DFT results

* IrSi (Pnma), dissolved K, rich limits set by the pure elements or spontaneous vacancies, ignoring other compounds: r2SCAN meta-GGA (remark: this method missed its lab check; may not be converged with the cell's size; this route is in doubt) Ir-rich equilibrium activation enthalpy of diffusion via V_Si, with its most stable site as the zero of energy 2.30 eV, equilibrium activation energy Q for diffusion via Si vacancies in the Si-rich limit, measured from its lowest-energy site 5.76 eV
* orthorhombic TiSi (titanium monosilicide) (Pnma, No. 62), Ge impurity, rich limits set by the pure elements or spontaneous vacancies, ignoring other compounds: RPBE on r2SCAN geometries (remark: the same calculation in r2SCAN missed its lab check) Ti-rich equilibrium activation enthalpy of diffusion via V_Si, with its most stable site as the zero of energy 3.75 eV, equilibrium activation energy Q for diffusion via Si vacancies in the Si-rich limit, measured from its lowest-energy site 5.23 eV